## CaN3Ti2 in Immm
r²SCAN results
compression modulus: 180 GPa

## ordered RuSe0.5S1.5 in P2_1
evGW0 from r²SCAN results
minimum direct band gap (evGW0): 1.15 eV

## SnZr2 in I4/mmm
r²SCAN results
remark: the magnetic order is undecided
magnetic moment per atom: 0.0 μB/atom

## Ba15GeO48Ti12Zr4 in R3m, no spin
HSE06 results
average volume per atom: 13 A^3/atom

## AlCdInO4 in Imma
r²SCAN results
mass density: 6.25 g/cm^3
E_hull (compound itself excluded from the hull): 48 meV/atom
cohesive energy: 4.79 eV/atom

## CrCuO6Te in Pc
r²SCAN+U results
mass density: 6.03 g/cm^3
E_hull (compound itself excluded from the hull): 47 meV/atom

## monoclinic NbTe2(0 0 1) surface in C2/m
r²SCAN results
specific surface energy: 0.1 J/m^2

## InNbRh2 in Fm-3m
r²SCAN+rVV10 results
magnetic moment per atom: 0.3 μB/atom

## Ho2Se2Te(0 1 0) surface in Immm
r²SCAN+rVV10 results
specific surface energy: 0.5 J/m^2

## Rh2SiY2 in C2/c
r²SCAN results
ΔHf: -1.0 eV/atom

## Ba2Bi2O5 in P2_1/c
DD-r²SCANH with spin-orbit coupling results
DD-r²SCANH direct–fundamental gap difference Eg,dir − Eg: 0.05 eV

## Ag2SeSnTe2 in Cmc2_1, native Sn interstitial
the study of a defect in DD-RSH-CAM (with r²SCAN+rVV10's lattice and size correction) results
donor level below the CBM (DD-RSH-CAM): 0.31 eV
deepest defect level from the nearest band edge (DD-RSH-CAM): 0.31 eV

## β-O4TeV in P2_1/c
HSE06 results
computed Eg: 3.6 eV

## Ba2InNbO6 in Fm-3m
r²SCAN (on a learned potential's structures, which DFT didn't relax again where its forces were small, with any size correction from that potential's own relaxations) results
3D percolation barrier for interstitial H migration: 0.454 eV

## Ag7Cd in Fm-3m
r²SCAN results
magnetic moment per atom: 0.0 μB/atom

## GaTa24W7 in Fm-3m
r²SCAN results
ΔHf: 0.0 eV/atom